Computed values

hydroxylated α-cristobalite SiO2(101) (single silanols, 4.9 OH/nm²), band of the bend of OH bonded to Si (mixed with the Si-O stretch of OH bonded to Si; motion of the slab's own bonds; 2 modes per cell) at the reacting site before the step O-H* + HfCp(NMe2)3 → O-Hf(C5H5)(NMe2)2* + HNMe2, cell area 1.6 nm²
functional: r2SCAN+rVV10
fraction of the band's vibrational character from the assigned motion: 60 %